DFT results

We ran r2SCAN ΔSCF on an In atom (with a share of the trapped electrons; neighbours O at 2.13, 2.15 and 2.17 Å; nearest metal Zn at 2.71 Å; 2.02 Å from the defect) at an O vacancy holding one H (charge -1; as H on metal; the missing O was bonded to 2 In, 1 Ga and 1 Zn; nearest metals Zn at 1.8 Å, Ga at 1.9 Å, In at 2.0 Å, In at 2.6 Å and In at 3.8 Å) in amorphous InGaZnO4 with a low mass density of 5.24 g cm⁻³ (remark: not checked against measurements; a learned potential made the glass; it may ionize in a larger cell; metals trap two of the electrons, and in HSE06 such forms are almost never as stable as charge +1; without the cell's charged background, about 0.2 eV higher per unit of positive charge) and found that its core-level In 3d binding-energy shift (relative to its element's mean in the defect-free film) is -0.75 eV.